DFT results

Crystal  Space group  System  Method  Remark  Result
amorphous In-Ga-Zn oxide (In:Ga:Zn = 2:2:1)  -  In atom (bonded to 5 O at 2.07 to 2.27 Å), defect-free, quenched sample 6  LAK on r2SCAN geometries  such values missed their lab check, which had only other elements; a learned potential made the glass  quadrupole coupling C_Q of ¹¹⁵In -163 MHz
TS of the oxidative addition RhH(CO)3(g) + HI(g) → RhH2I(CO)3(g)  -  singlet path  ωB97X-D3(BJ)  -  I-H distance (breaking bond) 1.69 Å; I-H Mayer bond order (breaking bond) 0.75; Rh-I distance (forming bond) 3.00 Å; Rh-I Mayer bond order (forming bond) 0.36; Rh-H distance (forming bond) 1.86 Å; Rh-H Mayer bond order (forming bond) 0.22
butanal adsorbed on β-Si3N4(0001) with 6.0 NH2 and 6.0 NH per nm²  -  coverage 0.67 per nm², intact  rev-vdW-DF2//r2SCAN+rVV10  not checked against measurements; at best metastable, as a reacted form is lower in r2SCAN+rVV10  adsorption energy (negative if bound) -0.45 eV
4H-SiC  P63mc  I_C defect, 4H polytype, hexagonal (h) C site, charge +3, no free-carrier scattering, 1e20 defects/cm³, averaged over directions  PBEsol (partly with r2SCAN force constants) + T-matrix and Boltzmann transport  the same calculation in r2SCAN missed its lab check on dopants that give free carriers; from a small supercell, whose images affect the defect strongly  lattice thermal conductivity at 300 K (with only the defect's mass change) 145 W/(m K)